Simulation summary

When Ga substituting for Si in W2Si (space group Fddd) (1 in 12) is calculated with r²SCAN+SOC (remark: doubtful: it includes the strain energy of another functional's geometry), the substitution energy is 1.2 eV. When a neutral Pd vacancy (V_Pd) (site 2 of 2) in Pd4GeSe8 (space group R-3m, no. 166) (26-site supercell, all Δμ = 0 relative to the elemental phases) is calculated with HSE (remark: doubtful: it includes the strain energy of another functional's geometry), the formation energy is 3.0 eV. We ran BEEF-vdW on Si replacing Co (Si_Co) in Heusler GaCo2Fe (1 out of 16) (remark: doubtful: it includes the strain energy of another functional's geometry) and found that its substitution energy is 1.1 eV. When neutral antisite Co on the Cu sublattice (Co_Cu) in CuCoRu2 (space group P-6m2, no. 187) (36-site supercell, all Δμ = 0 relative to the elemental phases) is calculated with r²SCAN (remark: doubtful), the formation energy is 0.1 eV. When the MgHN (110) surface (space group Ama2, no. 40) (3.5 Å thick film) is calculated with HSE, the calculated band gap is 3.1 eV. When the SnY2C (11-20) surface (space group P6_3/mmc, no. 194) (9.0 Å thick film) is calculated with EV93, the work function is 2.6 eV. When ordered In0.8Al0.2P0.2Sb0.8 (space group Imm2, no. 44) is calculated with PET-OMAD-S (machine-learned potential), the volume is 31 Å³/atom. We ran rVV10 on a neutral native Ge interstitial (Ge_i) in CaGe2P2 (space group R-3m, no. 166) (35-site supercell, all Δμ = 0 relative to the elemental phases) and found that its formation energy is 2.9 eV. When Al2CoTi (space group P4/mmm, no. 123) is calculated with AM05, the density of states within about 0.4 eV of the Fermi level is 0.771 states/eV per atom. When the SnSi6C (010) surface (space group Cm, no. 8) (7.3 Å thick film) is calculated with DFT-LDA (remark: doubtful: it includes the strain energy of another functional's geometry), the surface energy is 1.2 J/m2. When Ta4Mo3 (space group I4/mmm) is calculated with GGA-PBEsol, the density of states within about 0.4 eV of the Fermi level is 0.849 states/eV per atom. When neutral antisite In on the Ag sublattice (In_Ag) (site 4 of 5) in InAg12Au3 (space group P4/mmm, no. 123) (32-site supercell, all Δμ = 0 relative to the elemental phases) is calculated with BEEF-vdW (remark: doubtful: it includes the strain energy of another functional's geometry), the formation energy is 0.0 eV. We ran mBEEF on the (111) surface of NbRh3 (space group Pm-3m) (8.9 Å film) (remark: doubtful: it includes the strain energy of another functional's geometry) and found that its surface energy is 2.4 J/m2. We ran DFT-LDA on neutral antisite Ga on the As sublattice (Ga_As) (next to 3 Ga and 1 In) in ordered In0.5Ga0.5P0.75As0.25 (space group Pm, no. 6) (32-atom simulation cell) and found that its calculated gap between filled and empty levels is 0.000 eV. When Sb replacing Ge (Sb_Ge) (site 5 of 8) in ordered Sn0.1875Si0.3125Ge0.5 (space group R3m, no. 160) (1 out of 24) is calculated with BEEF-vdW, the density of states within about 0.4 eV of the Fermi level is 0.149 states/eV per atom. We ran DFT-LDA on Pb substituting for Sn (site 3 of 8) in Sn8Ge7Si (space group P1) (1 in 16) and found that its substitution energy is 0.4 eV. When Bi4S3O3 (space group Cc) is calculated with GGA-PBEsol, the formation energy is -0.7 eV/atom. We ran TM on the Cu2AgNi (100) surface (space group I4/mmm, no. 139) (9.3 Å thick film) (remark: doubtful: it includes the strain energy of another functional's geometry) and found that its surface energy is 2.0 J/m2. We ran MS0 on ZrSc6S8 (space group Fm-3m, no. 225) and found that its density of states within about 0.4 eV of the Fermi level is 0.470 states/eV per atom. When In replacing Ni (In_Ni) in NiV3 (space group Pm-3n, no. 223) (1 out of 8) is calculated with GGA-PBEsol, the substitution energy is 1.7 eV. When the Ti3Se (010) surface (space group Cmcm, no. 63) (9.4 Å thick film) is calculated with GGA-PBEsol, the work function is 4.0 eV. When a neutral Zr vacancy (V_Zr) in Ga2Cu2NiPdZr2 (space group P-4m2, no. 115) (32-atom simulation cell) is calculated with HSE, the density of states within about 0.4 eV of the Fermi level is 0.343 states/eV per atom. When Ga substituting for Hg in MnHgTe2 (space group R-3m) (1 in 7) is calculated with r²SCAN (remark: doubtful: it relaxed to a cell whose proportions differ from the given one's by over 8%), the substitution energy is -0.2 eV. When ordered PtTeSe1.5S2.5 (space group P1, no. 1) is calculated with r²SCAN (remark: doubtful: it includes the strain energy of another functional's geometry), the formation energy is -0.1 eV/atom. We ran HSE on P replacing C (P_C) in β-CdC2O4 (1 out of 8) and found that its calculated widest gap near the Fermi level is 2.702 eV, its calculated gap between filled and empty levels is 2.169 eV, its net spin moment of the cell is 1 μB and its largest spin moment on one atom is 0.162 μB. We ran GGA-PBEsol on Rh replacing Ag (Rh_Ag) in chalcopyrite InAgTe2 (1 out of 10) (remark: doubtful) and found that its net spin moment of the cell is 0.498 μB and its largest spin moment on one atom is 0.227 μB. We ran DFT-LDA on Ge replacing P (Ge_P) in Zn3PBrI2 (space group Pm, no. 6) (1 out of 4) (remark: doubtful) and found that its net spin moment of the cell is 0.304 μB and its largest spin moment on one atom is 0.104 μB. When the SnZnY2 (100) surface (space group P2_1/m, no. 11) (11.2 Å thick film) is calculated with GGA-PBEsol, the density of states within about 0.2 eV of the Fermi level is 1.141 states/eV per atom. When InSc4YN6 (space group P-3m1, no. 164) is calculated with HSE, the calculated widest gap near the Fermi level is 1.334 eV and the calculated gap between filled and empty levels is 1.334 eV. We ran GGA-PBEsol on the (100) surface of CdCoOS (space group P4/nmm) (11.2 Å film) and found that its work function is 4.7 eV. We ran HSE on the SiN2 (001) surface (space group Pa-3, no. 205) (8.9 Å thick film) and found that its ionization energy is 6.7 eV. When a freestanding sheet of ordered Zr0.5Ti0.5S2 (space group P2/m, no. 10) (thickness of 2 layers) is calculated with HSE06+D3, the calculated band gap is 1.2 eV.